{"formula": "ScAl7N8", "sg": "Cm", "case": "Au on Al's site, an ordered alloy, on the 2a site with 4 N neighbours at a mean 1.91 Å", "xc": "HSE", "distance from the Au atom to its nearest neighbour, N (charge -1) [Å]": 2.14, "displacement of the Au atom from the lattice site (charge -1) [Å]": 0.12, "distance from the Au atom to its nearest neighbour, N (charge -2) [Å]": 2.23, "displacement of the Au atom from the lattice site (charge -2) [Å]": 0.21}